Calculated properties

HSE gives a Si atom (bonded to 4 Si at 2.35 to 2.37 Å; 2.6 Å from the defect's centre; 8.7 Å into the Si from the interface) at interstitial H (charge -1; 8.8 Å into the Si from the interface) in a stack of SiO2 on Si(001) under 1.5% biaxial tension (remark: one small model of the interface) an intrinsic-atomic-orbital (IAO) charge of Si (ground state) of -0.03 e.